crystal  symmetry  system  theory  result
rhombohedral lanthanum aluminate  -  hafnium-vacancy pair (Hf(Al)–V(Al))  DFT-HSE06  Eb (> 0 is attractive) for neutral pair from neutral constituents 4.24 eV
wurtzite aluminum nitride  P63mc  scandium-hydrogen pair (Sc(Al)–H(i))  DFT-HSE06  Eb (> 0 is attractive) for (Sc(Al)-H(i))^{+} from Sc(Al)^{0} + H(i)^{+} 0.47 eV; Eb (> 0 is attractive) for (Sc(Al)-H(i))^{-} from Sc(Al)^{0} + H(i)^{-} 0.52 eV
rock-salt magnesium oxide  -  lithium-hydrogen pair (Li(Mg)–H(i))  DFT-HSE06  Eb (> 0 is attractive) for (Li(Mg)-H(i))^{0} from Li(Mg)^{-} + H(i)^{+} 1.23 eV; Eb (> 0 is attractive) for (Li(Mg)-H(i))^{2-} from Li(Mg)^{-} + H(i)^{-} -0.31 eV
quartz (silica)  P3221  zirconium-lithium pair (Zr(Si)–Li(i))  DFT-HSE06  Eb (> 0 is attractive) for (Zr(Si)-Li(i))^{+} from Zr(Si)^{0} + Li(i)^{+} 0.13 eV; Eb (> 0 is attractive) for (Zr(Si)-Li(i))^{0} from Zr(Si)^{0} + Li(i)^{0} 1.41 eV